bare Cu(111) substrate, ordered monolayer of the amine C6H7N (R-NH2 → RNH2*, R = phenyl), 5.21 molecules per nm², 2 per cell
functional: BEEF-vdW on rev-vdW-DF2 geometries
remark: this kind of calculation missed its lab check; such changes were mostly too negative; not every molecule is bonded to the surface
work-function modification Δϕ due to the coating: -0.99 eV

a-SiO2 (4.1 OH/nm²), reaction Ru(tmm)(CO)3 → Ru(tmm)(CO)2* + CO (Ru(tmm)(CO)3 = tricarbonyl(trimethylenemethane)ruthenium) at a full inhibitor layer of butyltrihydroxysilane (bound by Si(nBu)(OH)3 + H* → SiC4H11O2* + H2O; 2.8 per nm²), 1.45 nm² cell, gas at 10 Pa
functional: transition-state theory on r2SCAN+rVV10
remark: not checked against measurements; from a constrained structure, not a true saddle; one patch of a glass that a learned potential made; the slab has a lower form; with estimated vibrations
log10 of the forward prefactor in s⁻¹ at 250 °C, with the adsorbed state as the initial state: 11.9
log10 of the surface reaction rate constant relative to the adsorbed state, k in s⁻¹, T = 250 °C: -18.9

clean (100) surface of tungsten, one impact of a neutral 8 eV He atom, incident along the normal, on a line that passes 1.86 Å from W at the top and 1.99 Å from W at the top, slab at 0 K
functional: r2SCAN molecular dynamics
remark: one trajectory, not a mean
kinetic energy of the atoms remaining in or on the target in the last MD frame (127 fs): 0.68 eV
final ΔE_pot (t = 127 fs): 0.39 eV
energy dissipated by the damping representing the surrounding solid by the end of the 127 fs run: 0.06 eV

gas-phase dissociative electron attachment e⁻ + ZnH(tBu) → ZnH⁻ + tBu
functional: CCSD(T)//ωB97X-D3(BJ)
remark: not checked against measurements
thermochemical threshold at 0 K: 1.95 eV

diffusion of the Ru vacancy along the Σ5 (310)[001] symmetric tilt grain boundary in CsCl-type RuAl
functional: DFT-PBEsol
remark: not checked against measurements
E_seg relative to the same defect in bulk RuAl (negative = bound): -0.88 eV

low-density amorphous InGaZnO4 (5.53 g/cm³), O atom (bonded to 1 Ga and 2 Zn at 1.83 to 1.98 Å), defect-free, quenched sample 3
functional: DFT-r2SCAN
remark: such values missed their lab check; a learned potential made the glass
C_Q (e²qQ/h) of ¹⁷O: -4.51 MHz
asymmetry ηQ of the quadrupole coupling tensor: 0.88

free-standing Hf0.5Zr0.5O2 slab (parent phase: polar orthorhombic Pca21, orientation: (110), cation layers: 8), polar axis c, Hf and Zr in alternate planes, at +1.5% biaxial strain, bare
functional: r2SCAN+rVV10
remark: not checked against measurements
average metal–oxygen bond distance for surface O bonded to 2 cations: 2.00 Å
mean Bader charge of 2-coordinate oxygen at the surface: -1.25 e
average metal–oxygen bond distance for surface O bonded to 3 cations: 2.12 Å
mean Bader charge of 3-coordinate oxygen at the surface: -1.32 e

the gas-phase dissociative ionization e⁻ + GeF(OH) → GeF + OH⁺ + 2 e⁻
functional: CCSD(T)//ωB97X-D3(BJ)
remark: not checked against measurements
thermochemical threshold at 0 K: 17.58 eV

Ag single atom on pristine 1H-phase WS2 monolayer, free-standing
functional: RPBE on r2SCAN+rVV10 geometries
remark: not checked against measurements
permeation barrier across the sheet, referenced to the landing site: 8.09 eV

ScIr3Si7 (R-3c), r2SCAN structure
functional: LAK
remark: its Fermi surface is small, so slight doping could change this greatly
Sharvin conductance per unit area through the (0001) plane: 0.0198 ×10¹⁵ S/m²
Sharvin conductance per unit area through the (10-10) plane: 0.0248 ×10¹⁵ S/m²
Sharvin conductance per unit area through the (11-20) plane: 0.0247 ×10¹⁵ S/m²
Sharvin conductance per unit area through the (10-11) plane: 0.0251 ×10¹⁵ S/m²

sapphire (Al2O3), Ni_{i}, charge 0, atom: O with 1 Ni at 1.84 Å and 3 Al at 1.84 to 1.91 Å, 1.8 Å from the defect
functional: PBEsol ΔSCF on r2SCAN geometries
remark: such values missed their lab check
O 1s core-level shift (CLS) referenced to the ideal bulk crystal: -0.30 eV

amorphous solid Cu80Si20, melt-quenched
functional: DFT-PBEsol
remark: a learned potential made the glass
density: 7.91 g/cm3

InAs (F-43m) with Zn on 6.25% of the In sites (1.1×10²¹ cm⁻³), periodic array of neutral dopants, at the undoped r2SCAN+rVV10 lattice, no spin-orbit coupling
functional: DFT-r2SCAN
remark: the same calculation in HSE06 missed its lab check
calculated doping-induced change in the separation of the host-like conduction and valence band edges: 0.010 eV

unsupported (110) slab of rutile TiO2 (space group P42/mnm) containing 4 cation layers, 2×1 cell, with 2 × (O replaced by NH) on each face per 38 Å² cell
functional: r2SCAN+rVV10
remark: not checked against measurements; sensitive to the arrangement of H; the k-mesh can miss a band edge
IP (average of both sides): 5.86 eV
mean electron affinity of the two faces: 3.64 eV
calculated energy band gap (counting any surface states): 2.22 eV

baddeleyite-type HfO2, N_{i}–H_{i}, net spin 1 μB at charge -1 and 0 μB at charge -2, in a metastable form at charge -2
functional: DD-r2SCAN
remark: one charge is never the lowest (negative U); the same atoms are lower as another defect
offset ΔQ of the potential energy curve minima for charge states -1 and -2: 3.87 amu^½ Å
largest shift in atomic position between the relaxed -1 and -2 charge states: 0.29 Å

zircon-type ZrSiO4, La_{Zr}, in its lowest form at each charge
functional: DFT-HSE06
remark: the supercell may bias an open shell's anisotropy; not checked against measurements
ΔEf (q = +1, EF = E_VBM) at a hydrostatic volume change ΔV/V0 = -1.5%: 394 meV
ΔEf (q = +1, EF = E_VBM) at a hydrostatic volume change ΔV/V0 = +1.5%: -388 meV
change in defect formation energy at -2% biaxial strain in the (001) plane for charge state +1, with the Fermi level at the VBM: 648 meV
change in defect formation energy at +2% biaxial strain in the (001) plane for charge state +1, with the Fermi level at the VBM: -555 meV
E_form(ε = -1%) − E_form(ε = 0), uniaxial σ ∥ [100], q = +1, EF = EV, lowest-energy orientation: 143 meV
E_form(ε = +1%) − E_form(ε = 0), uniaxial σ ∥ [100], q = +1, EF = EV, lowest-energy orientation: -150 meV